At the RPBE//rev-vdW-DF2 level, N2H4 adsorbed on Mo(110) precovered with 2.3 (Cp) per nm² (1.75 nm² cell) (remark: the same calculation in rev-vdW-DF2 missed its lab check on clean surfaces) shows an adsorption energy E_ads (negative = bound) of -0.16 eV.
According to B2GP-PLYP-D3(BJ)//ωB97X-D3(BJ), the gas-phase ion-pair dissociation e⁻ + WI₃ → WI₂⁺ + I⁻ + e⁻ (remark: not checked against measurements) has a 0 K thermochemical limit for the reaction of 7.91 eV.
According to r²SCAN+rVV10, monoclinic P21/c HfO₂ with 6.25% cation-site Ca doping and 3.12% of O sites vacant for charge compensation (in-plane lattice fixed to the polar phase's (111) plane at +2% biaxial strain, most stable orientation of this phase, one Hf₃₀Ca₂O₆₂ special quasirandom structure) (remark: not checked against measurements) has a smallest pseudocubic lattice constant of 4.971 Å, a median of the three pseudocubic lattice parameters of 5.125 Å and a longest pseudocubic lattice constant of 5.296 Å.
According to r²SCAN on r²SCAN+rVV10 geometries, a surface O atom (bonded to 4 Hf; 3.0 Å below the surface's top heavy atom; one of 6 alike) of hydroxylated (1̄11) surface of monoclinic HfO₂ (2.3 terminal OH/nm², 2.3 bridging OH/nm², 2.3 H₂O/nm²) has an O Bader charge (ground state) of -1.35 e and a Bader atomic charge q(O) in the core-hole final state, hole charge counted of -0.82 e.
According to rev-vdW-DF2, the step Cu(CH₃CH(CH₂)CH₃)* → Cu* + CH₃CH(CH₂)CH₃* on the Al-terminated θ-CuAl₂(001) surface has a d(Cu–C) at the transition state for the bond being cleaved of 3.50 Å, a ν‡ (magnitude of the imaginary frequency, fixed slab) of 16 cm^-1, a net Bader charge of the adsorbate at the transition state of -1.50 e and a ZPE correction to E_a,fwd of -0.01 eV.
According to r²SCAN, an O atom (bonded to 2 In and 1 Ga at 1.80 to 2.31 Å) in In-Ga-Zn oxide (amorphous, 2:1:1 metal atomic ratio) (pristine structure from quench run 6) (remark: such values missed their lab check; a learned potential made the glass) has a ¹⁷O C_Q of 4.86 MHz and a η_Q of 0.67.
At the r²SCAN-D4//PBE0-D3(BJ) level, the gas-phase reaction Al(OiPr)3 → Al(OH)(OiPr)2 + propene (remark: not checked against measurements) shows an enthalpy of activation at 298 K (one step) of 237.8 kJ mol⁻¹.
According to r²SCAN, substitutional Li on the Ta site at the maximum of the generalized stacking fault energy (GSFE) curve for 1/2[11̄1] slip on the (110) plane in tantalum metal (No. 229) has a QTAIM charge of Li in the site adjacent to the fault plane of 0.82 e, a nearest-neighbor distance of Li on the site nearest the fault plane of 2.801 Å, a Bader charge on Li in the bulk-like region far from the fault of 0.82 e, a shortest interatomic distance to Li at a site far from the fault of 2.849 Å and a V_rel (far from the fault) of -3.0 Å3.
According to LDA, a perovskite cell of 8 SrTiO₃ units with 4 of its strontium atoms replaced by barium (one quasi-random cell, (001) film at +1% biaxial strain, space group Ama2, pseudocubic axes a ≤ b, single domain at 0 K and fixed strain) (remark: the same calculation in r2SCAN+rVV10 missed its lab check; for one orientation of the dopants; the cell is polar, so this may be a frozen ferroelectric's response; omits the quantum motion that keeps real SrTiO3 non-polar) has a through-thickness large-signal dielectric constant κ for a ±1 MV/cm field swing of 150, a through-thickness polarization induced by a 1 MV/cm field of 13.16 μC/cm² and a capacitive energy density at 1 MV/cm (E ⊥ film plane) of 5.65 J/cm³.
According to HSE06//r²SCAN+rVV10, the removal of one surface atom as H2O(g) on initially clean bixbyite Y₂O₃(111) after adsorption of 4.6 HF/nm² (1.94 nm² surface cell) (remark: not checked against measurements; a rebuilt layer, which a real surface needn't reach; an upper bound) has an energy required for removal at the least strongly held site found, any ligands being taken from the surface of 1.53 eV.
According to transition-state theory on optB88-vdW//r²SCAN+rVV10, HfCl4 adsorbed on amorphous Si3N4 with 4.3 NH2 and 4.3 NH per nm² (1.16 nm² cell) (remark: not checked against measurements; one patch of a glass that a learned potential made; the slab has a lower form) has an activation energy of non-dissociative desorption at 250 °C (Arrhenius) of 1.91 eV, a log10 of the first-order rate constant for molecular desorption in s⁻¹ at 150 °C of -5.0, a log10 of the first-order rate constant for molecular desorption in s⁻¹ at 250 °C of -0.7, a log10 of the first-order rate constant for molecular desorption in s⁻¹ at 350 °C of 2.3 and a log10 of the first-order rate constant for molecular desorption in s⁻¹ at 450 °C of 4.4.
According to LAK on r²SCAN geometries, an O atom (bonded to 1 In, 1 Ga and 2 Zn; 3.76 Å from the defect) at an O vacancy holding two H (charge +2; as one H on metal and a hydroxyl; the missing O was bonded to 2 In, 1 Ga and 1 Zn; nearest metals In at 2.0 Å, Zn at 2.1 Å, Ga at 2.3 Å, In at 2.8 Å and Zn at 3.2 Å) in amorphous-phase InGaZnO₄ (remark: such values missed their lab check; a learned potential made the glass) has a ¹⁷O C_Q of -2.69 MHz.
According to HSE06-D3(BJ)//r²SCAN+rVV10, MoCl5 adsorbed on a full inhibitor layer of pivalic acid (bound by tBuCOOH + OH* → C5H9O2* + H2O; 3.6 per nm²), less one molecule per cell, on amorphous Al₂O₃ film surface with an areal OH density of 7.2/nm² (1.11 nm² supercell) (remark: not checked against measurements; one patch of a glass that a learned potential made; the slab has a lower form) has an energy of molecular adsorption, with negative values meaning bound of -0.95 eV.
According to ωB97M-V//ωB97X-D3(BJ), the gas-phase reaction CH3C(O)OH + cyclo[CH2SiH2CH2SiH2] → CH3SiH2CH2SiH2OC(CH3)O (second reactant: a molecular model of a carbosilane ring of two Si; surface modeled: a low-k organosilicate) (remark: not checked against measurements) has a 298 K activation enthalpy for the singlet channel measured from the separated-reactant asymptote of 96.3 kJ mol⁻¹.
At the transition-state theory on r²SCAN+rVV10 level, the reaction [C2H5O]* + HfCl4 → Cl* + [C2H5O]HfCl3 at a full inhibitor layer of ethanol (bound by EtOH + OH* → C2H5O* + H2O; 4.7 per nm²), less one molecule per cell, on amorphous Ta₂O₅ film surface with an areal OH density of 4.7/nm² (10 Pa gas pressure, 1.27 nm² cell) (remark: not checked against measurements; an upper limit; one patch of a glass that a learned potential made; the slab has a lower form; with estimated vibrations) shows a log₁₀ of the net reaction rate per surface site (s⁻¹) at 150 °C, side reactions ignored of 4.1, a log₁₀ of the net reaction rate per surface site (s⁻¹) at 250 °C, side reactions ignored of 4.1 and a log₁₀ of the net reaction rate per surface site (s⁻¹) at 350 °C, side reactions ignored of 4.0.
At the transition-state theory on rev-vdW-DF2//r²SCAN+rVV10 (no better than guessing on published processes) level, the initial uptake of (1-ethyl-1,4-cyclohexadiene)(ethylbenzene)ruthenium with no inhibitor on unterminated Ru(0001) vs. β-Si₃N₄(0001) functionalized with OH at 6.0/nm² and NH at 6.0/nm² (precursor pressure of 10 Pa) (remark: this method missed its lab check on sticking probabilities; first steps on ideal surfaces, not a film's selectivity; the limits are for a further step that takes 1 s or no time; the slab has a lower form; this approach missed its lab check on selectivity; uptake on Ru(0001) may be too high; uptake on hydroxylated Si3N4 may be too low) shows a lower bound on log10 of the Ru(0001):hydroxylated Si₃N₄ uptake-rate ratio at 150 °C of 10.8, a lower bound on log10 of the Ru(0001):hydroxylated Si₃N₄ uptake-rate ratio at 250 °C of 9.9, a lower bound on log10 of the Ru(0001):hydroxylated Si₃N₄ uptake-rate ratio at 350 °C of 9.3, an upper bound on log10 of the Ru(0001):hydroxylated Si₃N₄ uptake-rate ratio at 150 °C of 19.5, an upper bound on log10 of the Ru(0001):hydroxylated Si₃N₄ uptake-rate ratio at 250 °C of 19.6 and an upper bound on log10 of the Ru(0001):hydroxylated Si₃N₄ uptake-rate ratio at 350 °C of 19.7.
At the rev-vdW-DF2 level, Al/Co-terminated CoAl(110) with one Co atom 2.1 Å below the surface replaced by B (off-site relaxation of B) (remark: this method missed its lab check on pure metals; reference state: run without spin, though it may be magnetic) shows a seg. energy (ref. like site at depth 4.1 Å, negative favors this site) of -1.20 eV.
According to HSE06 on r²SCAN geometries, an In atom (with a share of the trapped electrons; neighbours O at 2.16, 2.16 and 2.18 Å; nearest metal Zn at 2.70 Å; 1.69 Å from the defect) at an O vacancy (charge 0; the missing O was bonded to 2 In and 2 Zn; nearest metals In at 1.7 Å, Zn at 2.2 Å, In at 2.4 Å, Zn at 2.6 Å and Zn at 3.3 Å) in In-Zn-O in the amorphous phase (In:Zn at. ratio 2:1) (remark: such values missed their lab check, which had only other elements; a learned potential made the glass; the sign means little, as η is near 1) has a nuclear quadrupole interaction constant C_Q(¹¹⁵In) of 258 MHz and a η_Q of 0.92.
According to ωB97M-V//ωB97X-D3(BJ), the dissociation of gaseous Rh(O₂CH) into Rh and O₂CH (remark: not checked against measurements; a ground state's spin is unsure; an atom's spin-orbit lowering may be too small) has a 0 K bond dissociation energy of 3.95 eV.
According to PBE0-D3(BJ)//ωB97X-D3(BJ), the gas-phase reaction HfCpCl3 + Si(OCH3)(OSiH3)3 → Hf(CH3O)Cl3 + Si(OSiH3)3(cyclo[CHCHCHCHCH]) (second reactant: a molecular model of a methoxy group; surface modeled: silica) (remark: not checked against measurements) has a molar reaction enthalpy Δ_rH at T = 298 K of 95.2 kJ mol⁻¹.
At the ωB97M-V//ωB97X-D3(BJ) level, the gas-phase dissociation As(tBu) → As + tBu (remark: not checked against measurements) shows a 0 K bond dissociation energy of 2.06 eV.
According to r²SCAN + transition-state theory, interstitial hydrogen in amorphous indium gallium zinc oxide (In:Ga:Zn = 5:1:3) (168-atom model no. 4) (remark: a learned potential made the glass; the activation energy is too high, to judge by measurements) has a common logarithm of the defect's diffusion coefficient in cm² s⁻¹, charge state +1, 100 °C of -19.6, a common logarithm of the defect's diffusion coefficient in cm² s⁻¹, charge state +1, 200 °C of -15.9, a common logarithm of the defect's diffusion coefficient in cm² s⁻¹, charge state +1, 300 °C of -13.5 and a common logarithm of the defect's diffusion coefficient in cm² s⁻¹, charge state +1, 400 °C of -11.9.
According to transition-state theory on rev-vdW-DF2//r²SCAN+rVV10, the reaction [C4H7O2]* + Ru(EtCp)2 → EtCp* + [C4H7O2]Ru(EtCp)* (Ru(EtCp)2 = bis(ethylcyclopentadienyl)ruthenium) at a full inhibitor layer of butanoic acid (bound by nPrCOOH → C4H7O2* + ½ H2; 6.3 per nm²) on bare ruthenium(0001) (10 Pa gas pressure, 1.57 nm² cell) (remark: not checked against measurements; a structure isn't fully relaxed; a surface atom is drawn up, over an unknown barrier; from a constrained structure, not a true saddle; its electronic state is in doubt; with estimated vibrations) has a log10 of the first-order rate constant for reaction of the adsorbed species, in s⁻¹, at 250 °C of -95.9.
At the scalar-relativistic CCSD(T) level, an isolated pair of neutral Nb and Xe atoms (lowest electronic state found, relative to the separate atoms) (remark: not checked against measurements) shows a potential energy of interaction with the atoms 0.8 Å apart of 645.5 eV, a potential energy of interaction with the atoms 0.9 Å apart of 415.9 eV, a potential energy of interaction with the atoms 1 Å apart of 278.0 eV, a potential energy of interaction with the atoms 1.1 Å apart of 189.3 eV, a potential energy of interaction with the atoms 1.2 Å apart of 130.2 eV and a potential energy of interaction with the atoms 1.3 Å apart of 90.50 eV.
At the HSE06 + transition-state theory with a kT/h prefactor level, an O vacancy near the interface of amorphous HfO2 on amorphous InGaZn4O7 (2.9 Å into the amorphous InGaZn4O7 from interface 2, total charge 0, reaction: the O vacancy + H2 → 2 H on its cations) (remark: one path at one site in one model; not checked against measurements) shows a decadic logarithm of the ZPVE-corrected rate constant of the reverse reaction in s⁻¹ at 125 °C of -5.6 and a decadic logarithm of the ZPVE-corrected rate constant of the reverse reaction in s⁻¹ at 400 °C of 2.2.
According to ωB97X-D3(BJ), gaseous Et2S⁺ (doublet, cation of: diethyl sulfide) has a Hirshfeld charge per CH₃ group of 0.13 e, a Hirshfeld charge per CH₂ group of 0.15 e, a Hirshfeld charge q(S) of 0.44 e, a ρ_spin per CH₃ group (Hirshfeld) of 0.00, a ρ_spin per CH₂ group (Hirshfeld) of 0.10 and a S Hirshfeld spin population of 0.80.
At the rev-vdW-DF2 level, Hf(HCl)NCl adsorbed on Hf/N-terminated HfN(100) (remark: this method missed its lab check; the program warned about an electronic state) shows an energy of formation from Hf(s), HCl(g), NH₃(g) and H₂(g) of -2.86 eV.
At the DLPNO-CCSD(T)/CBS//B3LYP-D4 plus ωB97M-V/SMD solvation level, the aqueous reaction HOOCCOOH + Al(OH)2(OAl(OH)2(H2O))(H2O) → Al(OH)2(OC(O)(C(O)(OH)))(H2O) + Al(OH)3(H2O) (undissociated molecules at 1 mol/L in pure water, no explicit solvent) (remark: checked against only a few measurements) shows a Δ_rG(25 °C) of 16.6 kJ mol⁻¹.
At the HSE06 + Boltzmann transport with a constant mean free path level, SrGaSn (No. 194) (structure optimized with r2SCAN) (remark: the same calculation in r2SCAN missed its lab check; so anisotropic that a polycrystal's value can lie far from the mean) shows an effective carrier density derived from the magnitude of the averaged Hall coefficient at 295 K of 0.288 ×10²² cm⁻³ and a Hall mobility per nm of mean free path at 295 K of 2.85 cm²/Vs.
At the r²SCAN+rVV10 level, the reaction HfCl4 → HfCl3* + Cl* at a full inhibitor layer of trimethoxy(phenyl)silane (bound by SiPh(OMe)3 → SiC9H13O3* + ½ H2; 1.3 per nm²), less one molecule per cell, on bare tungsten(110) (1.48 nm² supercell) shows a reacting Hf-Cl distance at the transition state of 3.03 Å and a reacting Cl-W distance at the transition state of 2.78 Å.
According to r²SCAN, polar o-Hf₀.₅Zr₀.₅O₂ with 6.25% of the cations replaced by Ga and 1.56% of the O sites left vacant as compensation ((001) film, +1% biaxial strain, Hf₁₅Zr₁₅Ga₂O₆₃ SQS cell, homogeneous polarization switching via Pbcm with O crossing the cation planes) (remark: not checked against measurements) has a barrier height for polarization switching of 169.5 meV per formula unit, an energy difference between the reversed and initial states at fixed dopant positions of 6.4 meV per formula unit and a ½ΔP on switching, c-axis component of 74.3 μC/cm².
According to r²SCAN with HSE06 band edges + a polaron self-interaction correction, the point defect Y(Mg) in magnesia (remark: less sure for a partly filled d or f shell; the host's gap may be too narrow; this method missed its lab check) has a donor level (0/+1) above E_v of 6.03 eV and a donor level (0/+1) below E_c of 0.51 eV.